## sapphire (Al2O3), iron in an interstitial position (Fe_i)
HSE results
(+1/0) donor level above the valence band: 6.77 eV
donor ionization energy (+1/0): 1.32 eV
(0/-2) transition level above the valence band: 7.59 eV
(0/-2) transition level below the conduction band: 0.50 eV

## PtS2 (space group R-3m), bromine replacing sulfur (BrS)
HSE results
(+1/0) donor level above the valence band: 1.18 eV
donor ionization energy (+1/0): 0.58 eV
acceptor ionization energy (0/-1): 1.72 eV
(0/-1) acceptor level below the conduction band: 0.04 eV

## NaBr·2H2O (space group P21/c), hydrogen vacancy (VH), Wyckoff position 4e at (0.37, 0.51, 0.24)
HSE results
(+1/0) donor level above the valence band: 1.66 eV
donor ionization energy (+1/0): 4.08 eV
acceptor ionization energy (0/-1): 2.05 eV
(0/-1) acceptor level below the conduction band: 3.69 eV

## MgCd4S5 (space group I-4), indium replacing cadmium (InCd)
r2SCAN+rVV10 with HSE06 band edges results
(+1/0) donor level above the valence band: 2.54 eV
donor ionization energy (+1/0): 0.04 eV

## monoclinic HfO2 (space group P21/c), Mg on Hf's site next to Mg on Hf's site
PBE0 results
remark: the host may rearrange around Mg_Hf–Mg_Hf(0); the host may rearrange around Mg_Hf–Mg_Hf(-1)
acceptor ionization energy (0/-1): 1.57 eV

## CuAu-I GaAlAs2, silicon replacing aluminum (SiAl)
r2SCAN with HSE06 band edges results
(+1/0) donor level above the valence band: 1.83 eV
donor ionization energy (+1/0): 0.02 eV

## MgHf2O5 (space group Cmcm), oxygen vacancy (VO), 8f site at (0, 0.05, 0.11)
r2SCAN with HSE06 band edges results
remark: further charges may be stable
(-1/-2) double acceptor level above the valence band: 6.06 eV
(-1/-2) double acceptor level below the conduction band: 0.40 eV

## BaGe2As2 (space group P42mc), tin replacing arsenic (SnAs)
HSE results
acceptor ionization energy (0/-1): 0.36 eV
(0/-1) acceptor level below the conduction band: 0.34 eV